First-principles data

Crystal & Symmetry & System & Method & Result \\
\hline
C54 titanium disilicide & Fddd, orthorhombic & Cd-on-Si substitution (Cd_Si), x_Cd = 25% & r²SCAN & N(E) within ~0.4 eV of E_F 0.690 states/eV per atom \\
PtCo2 & P-3m1, trigonal & Cu-on-Pt substitution (Cu_Pt), x_Cu = 25% & PBEsol & N(E) within ~0.4 eV of E_F 0.942 states/eV per atom; spin polarization near the Fermi level -59.63 %; net magnetic moment of the simulation cell (spin only) 14.51 μB; maximum atom-resolved spin moment 1.818 μB \\
Zn2Cu7Y3 & C2/m, monoclinic & Zr-on-Y substitution (Zr_Y) (16-fold site), 1 of 9 replaced & HSE06 & N(E) within ~0.4 eV of E_F 0.466 states/eV per atom \\
LaCu2O4 & I41/a & - & r²SCAN & N(E) within ~0.4 eV of E_F 0.215 states/eV per atom; spin polarization near the Fermi level 79.74 %; maximum atom-resolved spin moment 0.342 μB \\
CuIr2Sc4Mg & R-3m, rhombohedral & neutral Cu vacancy defect (v_Cu), 32-atom host supercell & r²SCAN & N(E) within ~0.4 eV of E_F 0.644 states/eV per atom \\
D88 pentatitanium trisilicide & - & C-on-Si substitution (C_Si), 1 of 12 replaced & HISS & N(E) within ~0.4 eV of E_F 0.392 states/eV per atom \\
SnCuAu4Mg2 & R-3m, rhombohedral & neutral Mg-on-Sn antisite defect (Mg_Sn), 32-atom host supercell & r²SCAN & N(E) within ~0.4 eV of E_F 0.270 states/eV per atom \\
Fe5Hf & F-43m, cubic & - & PBEsol & N(E) within ~0.4 eV of E_F 0.936 states/eV per atom; spin polarization near the Fermi level -24.62 %; Hill-averaged shear modulus G_H 92.71 GPa; isotropic Young's modulus in the Voigt–Reuss–Hill (VRH) scheme 239.1 GPa; elastic modulus C11 294.5 GPa; elastic modulus C12 136.4 GPa \\